{"compound": "a-InGaZnO₄ (cooling rate 270 K/ps)", "system": "Ga atom (neighbours O at 1.82, 1.83, 1.89 and 1.90 Å; nearest metal Ga at 2.81 Å), defect-free, quenched sample 6", "method": "LAK ΔSCF on r2SCAN geometries", "remark": "not checked against measurements; a learned potential made the glass", "core-level Ga 2p binding-energy shift (relative to its element's mean in the defect-free film) [eV]": -0.03}